Within r²SCAN, a Ga atom (bonded to 5 O; 3.67 Å from the defect) at interstitial H (charge +1; as a hydroxyl; nearest metals Ga at 2.3 Å, Ga at 2.7 Å, In at 2.8 Å, Zn at 2.9 Å and In at 3.0 Å) in amorphous InGaZnO4 (cooled at 3 K/ps) (remark: not checked against measurements; a learned potential made the glass; includes a lasting rearrangement of the glass; without the cell's charged background, about 0.2 eV higher per unit of positive charge; with the core hole its sign may differ) is found to have an initial-state contribution to the Ga 1s binding energy shift from the average over Ga atoms in the defect-free film of 0.20 eV and an initial-state gallium 1s core-electron binding energy minus that of the same atom without the defect of -0.06 eV.